{"compound": "HgSiF6 (mercuric silicofluoride)", "space_group": "R-3", "method": "DFT-PBEsol", "shear modulus (VRH average) [GPa]": 13.75, "Hill-averaged Young's modulus [GPa]": 34.87, "stiffness matrix element C11 [GPa]": 40.63, "stiffness matrix element C12 [GPa]": 6.43, "stiffness matrix element C13 [GPa]": 21.83}
{"compound": "Cd5HgTe6", "space_group": "P31m", "method": "Stillinger-Weber (force field)", "shear modulus (VRH average) [GPa]": 18.95, "Hill-averaged Young's modulus [GPa]": 49.50, "stiffness matrix element C11 [GPa]": 69.16, "stiffness matrix element C12 [GPa]": 30.95, "stiffness matrix element C13 [GPa]": 27.60, "stiffness matrix element C33 [GPa]": 72.53}
{"compound": "Ti3W5", "space_group": "Cmmm", "method": "EAM (force field)", "shear modulus (VRH average) [GPa]": 109.7, "Hill-averaged Young's modulus [GPa]": 284.1, "Poisson's ratio νH in the Hill approximation": 0.295, "polycrystalline P-wave velocity [km s⁻¹]": 5.305, "vt (polycrystal) [km s⁻¹]": 2.861, "elastic Debye temperature θD [K]": 373.8}
{"compound": "Pb2CdSnS4", "space_group": "R-3m", "method": "DFT-PBEsol", "shear modulus (VRH average) [GPa]": 27.38, "Hill-averaged Young's modulus [GPa]": 72.13, "stiffness matrix element C11 [GPa]": 98.66, "stiffness matrix element C12 [GPa]": 48.31, "stiffness matrix element C13 [GPa]": 51.31}
{"compound": "CdFe2Y3", "space_group": "P4/mmm", "method": "PET-OMat-S (machine-learned potential)", "shear modulus (VRH average) [GPa]": 24.00, "Hill-averaged Young's modulus [GPa]": 61.61, "stiffness matrix element C11 [GPa]": 88.06, "stiffness matrix element C12 [GPa]": 17.65, "stiffness matrix element C13 [GPa]": 31.30, "stiffness matrix element C33 [GPa]": 92.46}
{"compound": "O2Rb2Sr", "space_group": "P-3m1", "method": "DFT-PBEsol", "shear modulus (VRH average) [GPa]": 6.20, "Hill-averaged Young's modulus [GPa]": 15.52, "stiffness matrix element C11 [GPa]": 57.43, "stiffness matrix element C12 [GPa]": 13.03, "stiffness matrix element C13 [GPa]": 1.52}
{"compound": "MoSi2Ti3", "space_group": "P-3m1", "method": "PET-OMat-S (machine-learned potential)", "shear modulus (VRH average) [GPa]": 61.33, "Hill-averaged Young's modulus [GPa]": 163.1, "stiffness matrix element C11 [GPa]": 253.6, "stiffness matrix element C12 [GPa]": 157.7, "stiffness matrix element C13 [GPa]": 63.01, "stiffness matrix element C33 [GPa]": 365.4}
{"compound": "GaSiV4", "space_group": "P4/mmm", "method": "SevenNet-l3i5 (machine-learned potential)", "shear modulus (VRH average) [GPa]": 42.39, "Hill-averaged Young's modulus [GPa]": 114.8, "stiffness matrix element C11 [GPa]": 170.7, "stiffness matrix element C12 [GPa]": 129.6, "stiffness matrix element C13 [GPa]": 100.2, "stiffness matrix element C33 [GPa]": 183.8}
{"compound": "KIrS2", "space_group": "P-3m1", "method": "PET-OMat-S (machine-learned potential)", "shear modulus (VRH average) [GPa]": 39.85, "Hill-averaged Young's modulus [GPa]": 100.2, "stiffness matrix element C11 [GPa]": 153.4, "stiffness matrix element C12 [GPa]": 41.76, "stiffness matrix element C13 [GPa]": 35.84, "stiffness matrix element C33 [GPa]": 100.9}
{"compound": "AuCoNi", "space_group": "I4mm", "method": "PET-OMat-S (machine-learned potential)", "shear modulus (VRH average) [GPa]": 59.86, "Hill-averaged Young's modulus [GPa]": 160.3, "stiffness matrix element C11 [GPa]": 261.0, "stiffness matrix element C12 [GPa]": 113.1, "stiffness matrix element C13 [GPa]": 139.8, "stiffness matrix element C33 [GPa]": 194.3}
{"compound": "Ba4Bi4InTl3", "space_group": "Cm", "method": "PET-OMat-S (machine-learned potential)", "shear modulus (VRH average) [GPa]": 12.21, "Hill-averaged Young's modulus [GPa]": 31.24, "Poisson's ratio νH in the Hill approximation": 0.279, "polycrystalline P-wave velocity [km s⁻¹]": 2.385, "vt (polycrystal) [km s⁻¹]": 1.320, "elastic Debye temperature θD [K]": 126.2}
{"compound": "Ta10AgAu", "space_group": "C2/m", "method": "EAM (force field)", "shear modulus (VRH average) [GPa]": 59.58, "Hill-averaged Young's modulus [GPa]": 160.4, "largest normal-mode wavenumber at the simulation cell's Brillouin-zone center [cm^-1]": 179.9, "mixing energy relative to Ta5Au and Ta5Ag in the Cmmm structure [meV/atom]": -2.326, "Poisson's ratio νH in the Hill approximation": 0.346, "polycrystalline P-wave velocity [km s⁻¹]": 3.969}